Simulation summary

At the mTASK level, B₆As₅Sb (Cm) (same cell size and shape as B₆P₅Sb) shows a harmonic mean of the directional hole effective masses of 0.199 m₀. According to mTASK, TiNiSi-type PtTiGe (under biaxial strain of -2.25% in the (001) plane, other dimensions fixed) (remark: doubtful: the average over energy may be far from the value at the Fermi level itself, and can even change the other way) has an electronic DOS in a window of about ±0.4 eV centered on the Fermi energy of 0.282 states/eV per atom.